formula  space group  system  theory  result
triclinic CdBr₃Cl₂  P-1  (10-1) surface  r2SCAN+rVV10  surface energy 0.19 J/m²
orthorhombic Cr₃SnC  Cmcm  -  r2SCAN  energy of formation 0.10 eV per atom
orthorhombic MgAl₂SiN₄  Pmn2₁  -  r2SCAN  net moment 0.00 μB per atom
tetragonal Fe₂Ru₃RhSn₂  P-4m2  -  r2SCAN  calculated band gap 0.00 eV